Computed values

## cubic ZnS (F-43m) with Cl on 3.12% of the S sites (8.0×10²⁰ cm⁻³), periodic array of neutral dopants, at the undoped r2SCAN lattice, no spin-orbit coupling
HSE06 on r²SCAN geometries results
remark: this method missed its lab check
calculated change in the band gap on doping (between the host-like band edges): -0.101 eV

## GaP:Zn (F-43m, N_Zn = 3.9×10²⁰ cm⁻³, 1.56% of Ga sites), periodic dopants in charge state q = 0, undoped lattice parameters from r2SCAN, w/o SOC
LAK on r²SCAN geometries results
remark: the same calculation in HSE06 missed its lab check
calculated change in the band gap on doping (between the host-like band edges): -0.031 eV

## 2H-phase MoTe₂ (P63/mmc) with 6.25% substitution of Sb for Te (dopant density 1.6×10²¹ cm⁻³), layered crystal in bulk form, neutral dopant superlattice, r2SCAN+rVV10 cell parameters of the undoped host, SOC excluded
TASK on r²SCAN+rVV10 geometries results
remark: the same calculation in HSE06 missed its lab check
calculated change in the band gap on doping (between the host-like band edges): -0.262 eV

## MgZnO₂(Pmc21):Ga_Zn 6.25%, 1.3×10²¹ cm⁻³, ordered alloy supercell, periodic charge-neutral doping, pristine r2SCAN lattice constants, SOC not included
DFT (r2SCAN) results
remark: the same calculation in HSE06 missed its lab check
calculated change in the band gap on doping (between the host-like band edges): -0.081 eV

## InP:Y (F-43m, N_Y = 6.1×10²⁰ cm⁻³, 3.12% of In sites), periodic doping, neutral charge state, lattice vectors held at pristine r2SCAN+rVV10 values, SOC off
TASK on r²SCAN geometries results
remark: the same calculation in HSE06 missed its lab check
calculated change in the band gap on doping (between the host-like band edges): 0.108 eV

## GaAlAs2 (P-4m2) with Te on 6.25% of the As sites (1.4×10²¹ cm⁻³), ordered alloy, periodic array of neutral dopants, at the undoped r2SCAN lattice, no spin-orbit coupling
HSE06 on r²SCAN geometries results
remark: this method missed its lab check
calculated change in the band gap on doping (between the host-like band edges): 0.020 eV

## Se-site-doped 2H-MoSe₂ (P63/mmc) with an atomic ratio Sb/(Se + Sb) of 2.08% (6.7×10²⁰ cm⁻³), layered crystal in bulk form, neutral dopant superlattice, r2SCAN+rVV10 cell parameters of the undoped host, SOC excluded
LAK on r²SCAN+rVV10 geometries results
remark: the same calculation in HSE06 missed its lab check
calculated change in the band gap on doping (between the host-like band edges): -0.056 eV

## MgZnO₂(Pmc21):Nb_Mg 12.5%, 2.6×10²¹ cm⁻³, ordered alloy supercell, periodic charge-neutral doping, pristine r2SCAN lattice constants, SOC not included
HSE06 on r²SCAN geometries results
remark: this method missed its lab check
calculated change in the band gap on doping (between the host-like band edges): -0.209 eV

## BAs (F-43m) with Si on 6.25% of the B sites (2.3×10²¹ cm⁻³), periodic array of neutral dopants, at the undoped r2SCAN lattice, no spin-orbit coupling
TASK on r²SCAN geometries results
remark: the same calculation in HSE06 missed its lab check
calculated change in the band gap on doping (between the host-like band edges): -0.130 eV

## R3m-structured InGaZnO₄ with 4.9×10²⁰ F atoms per cubic centimeter in place of 1% of its O atoms, Ga and Zn in different layers, q = 0 dopant with periodic images, nearest neighbors 1 Ga and 3 Zn, r2SCAN lattice of the undoped host, site point group 3m, no SOC
LAK on r²SCAN geometries results
remark: the same calculation in HSE06 missed its lab check; another form is close in energy, and other methods may prefer it
calculated change in the band gap on doping (between the host-like band edges): -0.003 eV

## InAlP₂:Be (P-4m2, 12.5% of In sites, [Be] = 1.4×10²¹ cm⁻³), ordered alloy supercell, periodic charge-neutral doping, pristine r2SCAN lattice constants, SOC not included
DFT (r2SCAN) results
remark: the same calculation in HSE06 missed its lab check
calculated change in the band gap on doping (between the host-like band edges): 0.024 eV

## bulk InP (F-43m) in which Y substitutes for 6.25% of the In (N_Y = 1.2×10²¹ cm⁻³), periodic doping, neutral charge state, lattice vectors held at pristine r2SCAN+rVV10 values, SOC off
TASK on r²SCAN geometries results
remark: the same calculation in HSE06 missed its lab check
calculated change in the band gap on doping (between the host-like band edges): 0.257 eV

## bulk GaSb (F-43m) in which Mg substitutes for 6.25% of the Ga (N_Mg = 1.1×10²¹ cm⁻³), periodic doping, neutral charge state, lattice vectors held at pristine r2SCAN+rVV10 values, SOC off
TASK on r²SCAN geometries results
remark: the same calculation in HSE06 missed its lab check
calculated change in the band gap on doping (between the host-like band edges): 0.094 eV

## Zr-substituted anatase TiO₂ (I41/amd) ([Zr] = 9.1×10²⁰ cm⁻³, 3.12% of Ti sites), periodic dopants in charge state q = 0, undoped lattice parameters from r2SCAN, w/o SOC
TASK on r²SCAN geometries results
remark: the same calculation in HSE06 missed its lab check
calculated change in the band gap on doping (between the host-like band edges): 0.037 eV

## 2H-phase WSe₂ (P63/mmc) with 6.25% substitution of Te for Se (dopant density 2.0×10²¹ cm⁻³), layered crystal in bulk form, neutral dopant superlattice, r2SCAN+rVV10 cell parameters of the undoped host, SOC excluded
LAK on r²SCAN+rVV10 geometries results
remark: the same calculation in HSE06 missed its lab check
calculated change in the band gap on doping (between the host-like band edges): -0.043 eV

## MgZnO₂(Pmc21):F_O 6.25%, 2.6×10²¹ cm⁻³, ordered alloy, periodic array of neutral dopants, site beside 2 Mg and 2 Zn, at the undoped r2SCAN lattice, site symmetry m, no spin-orbit coupling
TASK on r²SCAN geometries results
remark: the same calculation in HSE06 missed its lab check; another form is close in energy, and other methods may prefer it
calculated change in the band gap on doping (between the host-like band edges): -0.223 eV

## α-phase Ga₂O₃ (space group R-3c) with 6.25% of the Ga atoms replaced by Hf (2.6×10²¹ cm⁻³), periodic dopants in charge state q = 0, undoped lattice parameters from r2SCAN, w/o SOC
LAK on r²SCAN geometries results
remark: the same calculation in HSE06 missed its lab check
calculated change in the band gap on doping (between the host-like band edges): 0.234 eV

## bulk BAs (F-43m) in which Be substitutes for 6.25% of the B (N_Be = 2.3×10²¹ cm⁻³), periodic dopants in charge state q = 0, undoped lattice parameters from r2SCAN, w/o SOC
HSE06 on r²SCAN geometries results
remark: this method missed its lab check
calculated change in the band gap on doping (between the host-like band edges): -0.149 eV

## Se-substituted cubic BN (F-43m) ([Se] = 5.3×10²¹ cm⁻³, 6.25% of N sites), periodic dopants in charge state q = 0, undoped lattice parameters from r2SCAN, w/o SOC
LAK on r²SCAN geometries results
remark: the same calculation in HSE06 missed its lab check
calculated change in the band gap on doping (between the host-like band edges): -0.809 eV

## GaP:Mg (F-43m, N_Mg = 7.7×10²⁰ cm⁻³, 3.12% of Ga sites), periodic dopants in charge state q = 0, undoped lattice parameters from r2SCAN, w/o SOC
LAK on r²SCAN geometries results
remark: the same calculation in HSE06 missed its lab check
calculated change in the band gap on doping (between the host-like band edges): -0.010 eV

## MgZnO2 (Pmc21) with Ce on 6.25% of the Mg sites (1.3×10²¹ cm⁻³), ordered alloy, periodic array of neutral dopants, at the undoped r2SCAN lattice, no spin-orbit coupling
TASK on r²SCAN geometries results
remark: the same calculation in HSE06 missed its lab check
calculated change in the band gap on doping (between the host-like band edges): -0.059 eV

## GaP:B (F-43m, N_B = 7.7×10²⁰ cm⁻³, 3.12% of Ga sites), periodic dopants in charge state q = 0, undoped lattice parameters from r2SCAN, w/o SOC
TASK on r²SCAN geometries results
remark: the same calculation in HSE06 missed its lab check
calculated change in the band gap on doping (between the host-like band edges): -0.057 eV

## bulk BP (F-43m) in which Be substitutes for 6.25% of the B (N_Be = 2.7×10²¹ cm⁻³), periodic dopants in charge state q = 0, undoped lattice parameters from r2SCAN, w/o SOC
HSE06 on r²SCAN geometries results
remark: this method missed its lab check
calculated change in the band gap on doping (between the host-like band edges): -0.186 eV

## AlAs:Sn (F-43m, N_Sn = 6.8×10²⁰ cm⁻³, 3.12% of Al sites), periodic dopants in charge state q = 0, undoped lattice parameters from r2SCAN, w/o SOC
TASK on r²SCAN geometries results
remark: the same calculation in HSE06 missed its lab check; dopant states pin the Fermi level, so the carrier count is an estimate
calculated change in the band gap on doping (between the host-like band edges): -0.029 eV

## γ-polytype InSe (R3m) where Br occupies 3.12% of the Se sites, dopant density 5.3 × 10²⁰ cm⁻³, layered bulk crystal, neutral dopants repeated periodically, site touching 3 In in the upper half of its layer along z, lattice constants of the undoped crystal (r2SCAN+rVV10), site symmetry 3m, SOC excluded
TASK on r²SCAN+rVV10 geometries results
remark: the same calculation in HSE06 missed its lab check; another form is close in energy, and other methods may prefer it
calculated change in the band gap on doping (between the host-like band edges): -0.030 eV

## anatase TiO2 (I41/amd) with Sb on 6.25% of the Ti sites (1.8×10²¹ cm⁻³), periodic array of neutral dopants, at the undoped r2SCAN lattice, no spin-orbit coupling
DFT (r2SCAN) results
remark: the same calculation in HSE06 missed its lab check
calculated change in the band gap on doping (between the host-like band edges): 0.228 eV

## hexagonal wurtzite CdSe (P6₃mc) containing 2.4×10²⁰ Br per cm³ on Se sites, 1.39% of them, periodic doping, neutral charge state, lattice vectors held at pristine r2SCAN+rVV10 values, SOC off
TASK on r²SCAN geometries results
remark: the same calculation in HSE06 missed its lab check
calculated change in the band gap on doping (between the host-like band edges): -0.017 eV

## hexagonal wurtzite CdSe (P6₃mc) containing 4.9×10²⁰ I per cm³ on Se sites, 2.78% of them, periodic doping, neutral charge state, lattice vectors held at pristine r2SCAN+rVV10 values, SOC off
TASK on r²SCAN geometries results
remark: the same calculation in HSE06 missed its lab check
calculated change in the band gap on doping (between the host-like band edges): -0.020 eV

## bulk ZnSe (F-43m) in which P substitutes for 6.25% of the Se (N_P = 1.4×10²¹ cm⁻³), periodic dopants in charge state q = 0, undoped lattice parameters from r2SCAN, w/o SOC
TASK on r²SCAN geometries results
remark: the same calculation in HSE06 missed its lab check
calculated change in the band gap on doping (between the host-like band edges): -0.055 eV

## AlSb:Zn (F-43m, N_Zn = 2.7×10²⁰ cm⁻³, 1.56% of Al sites), periodic doping, neutral charge state, lattice vectors held at pristine r2SCAN+rVV10 values, SOC off
LAK on r²SCAN geometries results
remark: the same calculation in HSE06 missed its lab check
calculated change in the band gap on doping (between the host-like band edges): -0.037 eV

## 1.3×10²¹ cm⁻³ O-doped SiC (polytype 4H, P63mc, Si-site dopant fraction 2.78%), ordered neutral dopants, h site next to 4 C, undoped-host r2SCAN lattice, site symmetry Cs, no SOC
DFT (r2SCAN) results
remark: not checked against measurements; another form is close in energy, and other methods may prefer it; other states lie between the host-like edges
calculated change in the band gap on doping (between the host-like band edges): 0.115 eV

## bulk SiGe (F-43m) in which Cd substitutes for 6.25% of the Ge (N_Cd = 1.5×10²¹ cm⁻³), ordered alloy supercell, periodic charge-neutral doping, pristine r2SCAN lattice constants, SOC not included
HSE06 on r²SCAN geometries results
remark: this method missed its lab check
calculated change in the band gap on doping (between the host-like band edges): -0.396 eV